Calculated properties

- amorphous InGaZnO4, Zn atom (bonded to 4 O; to 5 O without the defect; 2.48 Å from the defect) at an O vacancy holding two H (charge +2; as one H on metal and a hydroxyl; the missing O was bonded to 2 In, 1 Ga and 1 Zn; nearest metals Ga at 2.0 Å, In at 2.2 Å, Zn at 2.5 Å, In at 2.5 Å and Zn at 3.2 Å): r2SCAN (remark: not checked against measurements; a learned potential made the glass; without the cell's charged background, about 0.2 eV higher per unit of positive charge; with the core hole its sign may differ) Zn 1s binding energy shift in the initial-state approximation, relative to the Zn mean in the pristine film 0.13 eV, initial-state Zn 1s core-level binding energy shift relative to the same atom in the defect-free structure 0.35 eV